First-principles data

[r2SCAN meta-GGA] amorphous InGaZnO4 of low density (5.53 g/cm³), O atom (bonded to 2 Ga and 2 Zn; to 2 Ga and 1 Zn without the defect; 3.32 Å from the defect) at interstitial H (charge -1; as H on metal; nearest metals Zn at 1.6 Å, Ga at 2.0 Å, Zn at 3.0 Å, Zn at 3.1 Å and In at 3.2 Å) (remark: such values missed their lab check; a learned potential made the glass; usually not the lowest form at this charge): quadrupole coupling C_Q of ¹⁷O = 4.34 MHz, field-gradient asymmetry η = 0.14